Simulation summary

DFT (LDA) gives V_B (q = 0) in B6 Nb1 Ta2 (#162) (27-atom cell, from the pure elements) (remark: doubtful: it includes the strain energy of another functional's geometry) a formation energy of 0.36 eV.